Computed values

Task: estimate the DFT (PBEsol) result for La3SiN in Pnma.
Answer: average volume per atom 24 Å3/atom

Experimentally, Ga0.25In0.75As (alloy, F-43m) has a thermal conductivity of 0.08 W/(cm K) (polycrystal, 300 K).
Task: estimate the r2SCAN+rVV10 result for luzonite-type In3GaAs4 in P-43m.
Answer: lattice contribution to the thermal conductivity along a at 300 K (Boltzmann transport, r2SCAN functional) 18.07 W m-1 K-1, κph(300 K) parallel to b from the Peierls–Boltzmann equation at the r²SCAN level 18.07 W m-1 K-1, lattice thermal conductivity along the c axis at 300 K (BTE, r2SCAN) 18.07 W m-1 K-1, phonon MFP at 50% of cumulative κL at 300 K from the Boltzmann transport equation with r2SCAN 286.1 nm, directionally averaged lattice thermal conductivity κl at 300 K for a monoisotopic composition (Peierls–Boltzmann equation, r2SCAN) 18.11 W m-1 K-1 and fractional four-phonon contribution to the inverse lifetime of heat-carrying phonons at 300 K from Boltzmann transport theory at the r2SCAN level 15.4 %

Task: estimate the r2SCAN meta-GGA result for CdSn2As2 in I41/amd.
Answer: average volume per atom 30 Å3/atom

Task: estimate the r2SCAN meta-GGA result for Ge2Te3 in C2/m, monoclinic.
Answer: calculated band-gap energy 1.1 eV

Q: What does r2SCAN meta-GGA give for the (100) surface of rock-salt MgS in Fm-3m?
A: The IP is 5.7 eV.

Task: estimate the r2SCAN meta-GGA result for InCr4Se8 in F-43m, cubic.
Answer: 1/α at 30.4 nm (TDDFT) 104.6 nm, 1/α at 58.4 nm (TDDFT) 16.8 nm, TD-DFT reflectivity R at λ = 30.4 nm 0.10 %, TD-DFT reflectivity R at λ = 58.4 nm 7.8 % and 1/e absorption depth at 30.4 nm normalised to that at 58.4 nm 6.2

Task: estimate the r2SCAN+rVV10 result for Cs3ErS3 in C2/m, monoclinic.
Answer: ρ 4.01 g cm⁻³ and decomposition energy (negative if stable) 52 meV per atom

Q: What does r2SCAN+rVV10 give for Sr2ZnS3 in Pnma?
A: The calculated band-gap energy is 2.7 eV.

Q: What does r2SCAN, from the Fermi surface give for Sc2SbS in R-3m?
A: The average plasma frequency is 3.87 eV.

Q: What does r2SCAN meta-GGA give for Ca2ZrF8 in P-42_1c, tetragonal?
A: The calculated band-gap energy is 7.4 eV.

Task: estimate the r2SCAN meta-GGA result for Tm4NiHg(111) in F-43m, cubic (no spin).
Answer: E_surf 1.2 J/m2

Task: estimate the r2SCAN+rVV10 result for LiTiO2 in I4_1/amd, tetragonal.
Answer: Drude plasma frequency for E ∥ a 3.26 eV, intraband plasma frequency for b-axis polarisation 3.26 eV, plasma frequency along the c axis 1.80 eV and largest principal plasma frequency 3.26 eV